Calculated properties

rev-vdW-DF2 predicts that the band of the antisymmetric Si-Cl stretch of Cl bonded to Si (one mode per cell) at the reacting site after the step SiH2Cl2(g) → SiHCl2* + H* (at the two atoms of one dimer (bare Si and bare Si)) on clean Si(001)-2×1 (2.4 nm² cell) (remark: the product may have lower forms) has a harmonic vibrational frequency of 539 1/cm.